First-principles data

Formula, Symmetry, Theory, Remark, Enthalpy of mixing ΔH_mix from the C2/m end members YClBr2 and YClI2 [meV per atom]
triclinic Y2Cl2IBr3, P1, HISS, doubtful: it includes the strain energy of another functional's geometry, 1.141